First-principles data

With r2SCAN+rVV10, we obtain for LiRhO2 (space group P-3m1) a calculated energy band gap of 1.83 eV.

With r2SCAN ΔSCF with a full core hole, we obtain for the H3CO-Si-Si(O)-PH2 dimer configuration at ε = +1% a Si 2p XPS shift of the left-hand atom of 0.72 eV.

With DFT (r2SCAN), we obtain for the (310) surface of Mg2In (space group Cmcm) a surface energy γ of 0.58 J/m2.

With DFT (r2SCAN), we obtain for NaZnAlF6 (space group Imma) a net spin moment of 0.00 Bohr magnetons per atom.

With DFT (r2SCAN), we obtain for BaPd5 (space group P6/mmm) an average volume per atom of 19.3 Å^3/atom.

With DFT (r2SCAN), we obtain for Sm3Sc3Pd2Pt (space group P-62m) (remark: 4f moments left out; the magnetic order is undecided) a highest magnetic moment on any atom of 0.07 Bohr magnetons, a magnetization of 0.04 T, a modulus of the electron spin polarization P(E_F) of 5 % and an energy advantage of parallel spin alignment over the best alternative arrangement of 1 meV per magnetic atom.

Calculations on CsFe(CN)3 (space group Fm-3m) with r2SCAN+rVV10 yield a density of 3.26 g/cm³ and a cohesive energy (E_coh) of 5.59 eV atom⁻¹.

With r2SCAN+rVV10, we obtain for K2Cu5Te5 (space group Cmcm) an average volume per atom of 25.1 Å^3/atom.

Calculations on GaP with 10% InP, doped with 10^19.1 cm⁻³ Be, grown at 1000 °C with anion share 0.45 with VASP (PBEsol with hybrid band edges) yield a dopant supersaturation of -0.209 eV.

With DFT (r2SCAN), we obtain for LaIrGa (space group Pnma) a density of 10.65 g/cm³, an energy relative to the most stable decomposition products of -11 meV per atom, a cohesive energy (E_coh) of 5.48 eV atom⁻¹ and a DOS(E_F) of 0.61 per eV per atom.

With DFT (r2SCAN), we obtain for RbCu3S2 (space group C2/m) an average volume per atom of 18.6 Å^3/atom.

With DFT (r2SCAN), we obtain for NiAsP (space group Pbca) an average volume per atom of 14.8 Å^3/atom.

With DFT (PBE), we obtain for the (11-20) surface of PtPb (space group P63/mmc) a workfunction of 4.25 eV.

With DFT (r2SCAN), we obtain for Li2TiTeO6 (space group P-31c) a weighted surface energy of the Wulff shape of 0.29 J/m2, a Wulff area fraction of the main facet family of 78 %, a flatness of the equilibrium crystal shape of 7.94, a Wulff shape elongation of 1 and a 5 nm particle formation energy of -2.096 eV atom⁻¹.

Calculations on Si: silicon with 3 Cu added and 1 Si removed, in charge state +1, structure 41f2bc with DFT (r2SCAN) yield an E − E_initial of -0.37 eV.

With HSE06 configuration-coordinate curves (equal parabolas), with PBE+U band edges corrected to HSE06, we obtain for As in Al4Ga32N36 a h⁺ capture barrier of 0.0705 eV.

Calculations on Zn6S5 (space group I-4m2) with a fit to the RPA's screening (on r2SCAN's bands) yield an inverse screening length of 1.24 Å⁻¹.

With VASP (PBEsol), we obtain for a crystal of GeO2 with aluminum doping of 10^15.2 per cm³, thermally annealed at 750 °C following 800 °C growth at anion share 1 under hydrogen at 10^−1 bar (remark: hydrogen from H2 or its compound with the anion, whichever gives it the lower chemical potential; an upper limit) a log10 of the compensating charge concentration in cm⁻³ of 12.

With VASP (PBEsol), we obtain for SnO, doped with 10^19.8 cm⁻³ Tl, grown at 700 °C with anion share 1 and 10^−3 bar of hydrogen (remark: hydrogen from H2 or its compound with the anion, whichever gives it the lower chemical potential) a base-10 logarithm of the hole concentration per cm³ of 19.87, an acceptor ionization energy of 0.0606 eV and a dopant supersaturation of -0.0562 eV.

With RPBE, we obtain for the (111) surface of Nd2NiCuC4 (space group Pmm2) a DFT (RPBE) adsorption energy for C* of 2.43 eV.

With VASP (PBEsol, Makov-Payne), we obtain for 10^19 cm⁻³ Si in AlGaN with 86% Al, grown at 750 °C and Δμ(N) = −1 eV a log10 of the free electron concentration in cm⁻³ of 17.56, a log10 of the fixed negative charge density in cm⁻³ of 17.73 and a donor supersaturation of 0.390 eV.

With r2SCAN+rVV10, we obtain for BiIO6 (space group R-3) a formation energy from the elements of -0.47 eV atom⁻¹.

With r2SCAN+U, we obtain for CuCr2O7 (copper dichromate) (space group Cmcm) a formation energy from the elements of -1.43 eV atom⁻¹.

Calculations on BaCaPb (space group Pnma) with DFT (r2SCAN) yield an average volume per atom of 38.9 Å^3/atom.